Simulation summary

Within r2SCAN, a neutral magnesium antisite on the bismuth site (Mg_Bi) in a sheet of BiZnMg (24 atoms per supercell) is found to have a thickness between the outermost atoms of 4.733 Å, a mean radial displacement of the defect's first coordination shell (positive outward) of -0.097 Å and a largest atomic shift in the host crystal of 0.264 Å.
Within r2SCAN+D3(BJ), a sheet of RhTeBr [P3m1] (2 layers) (remark: doubtful) is found to have a thickness between the outermost atoms of 9.233 Å.
Within PBEsol, a (010)-oriented slab of AgOF (with a thickness of about 10 Å, orientation given in the ordered crystal's own axes) (remark: doubtful: the cell's symmetry or starting geometry may have kept it from a lower structure) is found to have a thickness between the outermost atoms of 7.447 Å.
A (100)-oriented slab of Al7Mg2Ca3 (roughly 14 angstroms thick, using the ordered phase's crystallographic axes, outermost aluminum atoms replaced by cadmium) was studied in PBEsol (remark: doubtful: a label or description may not fit the structure that was computed), where its thickness between the outermost atoms equals 12.70 Å and its distance from a substituted site to the nearest host atom in the film equals 2.852 Å.